crystal & space group & method & lattice constant a [Å] & lattice constant b [Å] & lattice parameter c [Å] & β angle of the conventional unit cell [deg] \\
\hline
TlFe$_{5}$O$_{8}$ & #12 & PBE+U & 10.69 & 6.093 & 6.249 & 123.5 \\